Simulation summary

We ran harmonic transition-state theory on RPBE//rev-vdW-DF2 on the reaction Ru(chd)(CO)3* → Ru(cyclo[CH2CHCHCHCHCH])(CO)3* + H* on Ru(10-15) precovered with 5.9 CO per nm² (1.69 nm² cell, chd: 1,3-cyclohexadiene) (remark: the barrier may be far too high, as the path may not begin at the reactant's lowest pose) and found that its log10 of the forward rate constant in s⁻¹ (200 °C) is -8.4, its log10 of the forward rate constant in s⁻¹ (300 °C) is -4.6 and its log10 of the forward rate constant in s⁻¹ (400 °C) is -1.9.

When the reaction Hf(N(CH3)2)3(Cp)* → Hf(N(CH3)2)2(Cp)* + N(CH3)2* on Hf/N-terminated HfN(100) is calculated with harmonic transition-state theory on optB88-vdW//rev-vdW-DF2 (remark: the same calculation in rev-vdW-DF2 missed its lab check on barriers; only an estimate, as no saddle converged), the log10 of the forward rate constant in s⁻¹ (200 °C) is 12.1, the log10 of the forward rate constant in s⁻¹ (300 °C) is 12.1, the log10 of the forward rate constant in s⁻¹ (400 °C) is 12.1, the log10 of the backward rate constant in s⁻¹ (300 °C, per site at unit coverages) is 0.9 and the log10 of the reaction probability per collision from the gas (300 °C) is 0.0.

We ran harmonic transition-state theory on RPBE//rev-vdW-DF2 on the reaction Al(CH3)2I* → Al(CH3)2* + I* on Al-terminated D023-ZrAl3(110) and found that its log10 of the forward rate constant in s⁻¹ (200 °C) is 12.0, its log10 of the forward rate constant in s⁻¹ (300 °C) is 12.1, its log10 of the forward rate constant in s⁻¹ (400 °C) is 12.2, its log10 of the backward rate constant in s⁻¹ (300 °C, per site at unit coverages) is 8.4 and its log10 of the reaction probability per collision from the gas (300 °C) is -1.8.

We ran harmonic transition-state theory on r²SCAN+rVV10//rev-vdW-DF2 on the reaction CH4* → CH3* + H* on Si-terminated tetragonal WSi2(112) precovered with 4.8 CH3 per nm² (1.24 nm² cell) (remark: the same calculation in rev-vdW-DF2 missed its lab check on clean surfaces' barriers) and found that its log10 of the forward rate constant in s⁻¹ (200 °C) is -11.7, its log10 of the forward rate constant in s⁻¹ (300 °C) is -7.8, its log10 of the forward rate constant in s⁻¹ (400 °C) is -5.1, its log10 of the backward rate constant in s⁻¹ (300 °C, per site at unit coverages) is 0.3 and its log10 of the reaction probability per collision from the gas (300 °C, if the layer doesn't block it) is -19.8.

When the reaction Ti(NH3)CpCl* → TiCpCl* + NH3* on N/Ti-terminated TiN(100) is calculated with harmonic transition-state theory on optB88-vdW//rev-vdW-DF2 (remark: the same calculation in rev-vdW-DF2 missed its lab check on barriers), the log10 of the forward rate constant in s⁻¹ (200 °C) is 12.2, the log10 of the forward rate constant in s⁻¹ (300 °C) is 12.3, the log10 of the forward rate constant in s⁻¹ (400 °C) is 12.4 and the log10 of the backward rate constant in s⁻¹ (300 °C, per site at unit coverages) is 9.5.

We ran harmonic transition-state theory on rev-vdW-DF2 on the reaction Hf(N(CH3)2)2(Cp)* → Hf(N(CH3)2)2* + (Cp)* on Si-terminated HfSi(210) (axes b < c < a) (remark: this method missed its lab check on barriers; DFT didn't follow the whole path) and found that its log10 of the forward rate constant in s⁻¹ (200 °C) is -0.1, its log10 of the forward rate constant in s⁻¹ (300 °C) is 2.4, its log10 of the forward rate constant in s⁻¹ (400 °C) is 4.3 and its log10 of the backward rate constant in s⁻¹ (300 °C, per site at unit coverages) is 7.4.

When the reaction TiCpCl3* → Ti(cyclo[CCHCHCHCH])Cl3* + H* on Al-terminated Al3Ti(110) precovered with 17.1 H per nm² (1.4 nm² cell) is calculated with harmonic transition-state theory on RPBE//rev-vdW-DF2 (remark: the layer rearranges into a higher form than its reference, and a lower one may exist; the surface itself rearranges; the search may have missed a lower arrangement of the layer; may be too fast, as any rise to the separated fragments isn't counted; the reactant is unbound in this method, so this means little), the log10 of the forward rate constant in s⁻¹ (200 °C) is 0.8, the log10 of the forward rate constant in s⁻¹ (300 °C) is 3.0 and the log10 of the forward rate constant in s⁻¹ (400 °C) is 4.5.

We ran harmonic transition-state theory on RPBE//rev-vdW-DF2 on the reaction Al(dmap)I* → AlI* + dmap* on Al-terminated NiAl(100) (dmap: 1-dimethylamino-2-propoxide) (remark: the barrier may be far too high, as the path may not begin at the reactant's lowest pose; DFT didn't follow the whole path) and found that its log10 of the forward rate constant in s⁻¹ (200 °C) is 5.4, its log10 of the forward rate constant in s⁻¹ (300 °C) is 6.6, its log10 of the forward rate constant in s⁻¹ (400 °C) is 7.5 and its log10 of the backward rate constant in s⁻¹ (300 °C, per site at unit coverages) is 3.7.

When the reaction SiH3Cl* → SiH2Cl* + H* on Si-terminated TaSi2(10-12) precovered with 7.9 CH3 per nm² (1.53 nm² cell) is calculated with harmonic transition-state theory on r²SCAN+rVV10//rev-vdW-DF2 (remark: the same calculation in rev-vdW-DF2 missed its lab check on clean surfaces' barriers; the surface itself rearranges; an adsorbed state may be short-lived; it may split as it lands; the layer has a lower arrangement that the search missed), the log10 of the forward rate constant in s⁻¹ (200 °C) is 12.3, the log10 of the forward rate constant in s⁻¹ (300 °C) is 12.4 and the log10 of the forward rate constant in s⁻¹ (400 °C) is 12.5.

We ran harmonic transition-state theory on rev-vdW-DF2 on the reaction Al(EtCp)* → Al* + (EtCp)* on Al/Ru-terminated RuAl(110) (remark: this method missed its lab check on barriers; the barrier may be too low, as DFT didn't follow the whole path; DFT didn't follow the whole path) and found that its log10 of the forward rate constant in s⁻¹ (200 °C) is 7.5, its log10 of the forward rate constant in s⁻¹ (300 °C) is 8.4, its log10 of the forward rate constant in s⁻¹ (400 °C) is 9.0, its log10 of the backward rate constant in s⁻¹ (300 °C, per site at unit coverages) is 6.3 and its log10 of the reaction probability per collision from the gas (300 °C) is 0.0.

We ran harmonic transition-state theory on rev-vdW-DF2 on the reaction Mo(CH2CHCHCH2)3* → Mo(CH2CHCHCH2)2(CH2CHCCH2)* + H* on Mo(110) (remark: this method missed its lab check on barriers; the barrier may be far too high, as the path may not begin at the reactant's lowest pose) and found that its log10 of the forward rate constant in s⁻¹ (200 °C) is 5.5, its log10 of the forward rate constant in s⁻¹ (300 °C) is 7.1 and its log10 of the forward rate constant in s⁻¹ (400 °C) is 8.1.

When the dissociation of adsorbed SiFI into adsorbed SiI and F on the Si/Ti-terminated Ti₅Si₃(0001) surface is calculated with harmonic transition-state theory on RPBE//rev-vdW-DF2 (remark: the program warned about an electronic state; the barrier may be too low, as DFT didn't follow the whole path), the log10 of the forward rate constant in s⁻¹ (200 °C) is 10.1, the log10 of the forward rate constant in s⁻¹ (300 °C) is 10.6, the log10 of the forward rate constant in s⁻¹ (400 °C) is 11.0 and the log10 of the backward rate constant in s⁻¹ (300 °C, per site at unit coverages) is 5.3.

When the reaction Rh(Me-amd)(CO)2* → Rh(Me-amd)(CO)* + CO* on Rh(111) precovered with 11.4 Al per nm² (1.57 nm² cell, Me-amd: N,N'-dimethylacetamidinate) is calculated with harmonic transition-state theory on optB88-vdW//rev-vdW-DF2 (remark: the same calculation in rev-vdW-DF2 missed its lab check on clean surfaces' barriers; the surface itself rearranges; the layer rearranges into a higher form than its reference, and a lower one may exist; an adsorbed state may be short-lived; it may split as it lands; the layer has a lower arrangement that the search missed; the barrier may be far too high, as the path may not begin at the reactant's lowest pose; the search may have missed a lower arrangement of the layer; only an estimate, as no saddle converged; may be too fast, as any rise to the separated fragments isn't counted), the log10 of the forward rate constant in s⁻¹ (200 °C) is 7.0, the log10 of the forward rate constant in s⁻¹ (300 °C) is 7.9 and the log10 of the forward rate constant in s⁻¹ (400 °C) is 8.6.

When the Ti(CH₂)Cl₃–H bond-breaking step Ti(CH₃)Cl₃* → Ti(CH₂)Cl₃* + H* on Si-terminated C54-TiSi₂(111) with 17.6 H nm⁻² preadsorbed (1.36 nm² cell) is calculated with harmonic transition-state theory on r²SCAN+rVV10//rev-vdW-DF2 (remark: the same calculation in rev-vdW-DF2 missed its lab check on clean surfaces' barriers; the surface itself rearranges; the layer rearranges into a higher form than its reference, and a lower one may exist; it may split as it lands; the layer has a lower arrangement that the search missed; the search may have missed a lower arrangement of the layer; may include a further rebuilding of the surface; may be too fast, as any rise to the separated fragments isn't counted), the log10 of the forward rate constant in s⁻¹ (200 °C) is -2.1, the log10 of the forward rate constant in s⁻¹ (300 °C) is 0.6 and the log10 of the forward rate constant in s⁻¹ (400 °C) is 2.4.

We ran harmonic transition-state theory on RPBE//rev-vdW-DF2 on the reaction CH3C(O)CC(CH3)O* → CH3CCC(CH3)O* + O* on Co/Si-terminated CoSi2(110) (remark: the surface itself rearranges) and found that its log10 of the forward rate constant in s⁻¹ (200 °C) is 8.6, its log10 of the forward rate constant in s⁻¹ (300 °C) is 9.4 and its log10 of the forward rate constant in s⁻¹ (400 °C) is 10.0.

We ran harmonic transition-state theory on optB88-vdW//rev-vdW-DF2 on the reaction Si2Cl6* → 2 SiCl3* on Co/Si-terminated CoSi(100) precovered with 1.9 (EtCp) per nm² (1.56 nm² cell) (remark: the same calculation in rev-vdW-DF2 missed its lab check on clean surfaces' barriers; the barrier may be far too high, as the top wasn't joined to the reactant; no saddle, as the path falls straight to the products; may be too fast, as any rise to the separated fragments isn't counted) and found that its log10 of the forward rate constant in s⁻¹ (200 °C) is -1.1, its log10 of the forward rate constant in s⁻¹ (300 °C) is 1.2, its log10 of the forward rate constant in s⁻¹ (400 °C) is 2.7 and its log10 of the reaction probability per collision from the gas (300 °C, if the layer doesn't block it) is -2.5.